Computed values

Formula	Space group	System	Theory	Remark	Isotropic ¹⁴N hfcc [MHz]	Axial part b of the ¹⁴N hyperfine interaction (A∥ = a<sub>iso</sub> + 2b) [MHz]	C<sub>Q</sub>(¹⁴N) [MHz]	Local spin population from Voronoi analysis [electrons]
sinoite (Si<sub>2</sub>N<sub>2</sub>O)	-	Si-site Al, charge 0, spin 1/2, about C1 symmetry, nucleus: N with 2 Si at 1.76 Å and 1 Al at 1.93 Å, with the most spin	PBEsol on HSE06 geometries	-	10.7	21.5	1.96	0.465
GaN	-	Ga-site Mn, charge 0, spin 2, about C3v symmetry, nucleus: N with 4 Ga at 1.94 to 1.95 Å, 4.92 Å from the atom with the most spin, mean of 6 alike	DD-PBE0 on HSE06 geometries	-	0.62	0.11	-0.13	0.006
β-Si<sub>3</sub>N<sub>4</sub>	P6<sub>3</sub>/m, hexagonal	complex formed by Si-site C and the O interstitial, charge -1, spin 1/2, about C1 symmetry, nucleus: N with 3 Si at 1.73 to 1.75 Å, 2.75 Å from the atom with the most spin	PBEsol on HSE06 geometries	this charge is never the stable one	2.52	1.85	-2.12	0.032
AlN	-	complex formed by N-site O and the N vacancy, charge +1, spin 1/2, about Cs symmetry, nucleus: N with 4 Al at 1.87 to 1.90 Å, 3.68 Å from the atom with the most spin, mean of 2 alike	PBEsol on HSE06 geometries	-	6.83	1.11	0.25	0.023